* bare (111)-oriented copper surface, surface Cu atom (bonded to 9 Cu, and to F of the adsorbate; 0.1 Å above the adsorbate-free surface's top heavy atom; one of 2 alike) beside intact adsorbed GaF3, at a coverage of 1.14/nm²: r2SCAN+rVV10 shortest bond length Cu-Cu 2.50 Å, longest bond length Cu-Cu 2.60 Å, bond length Cu-F (to the adsorbate) 2.06 Å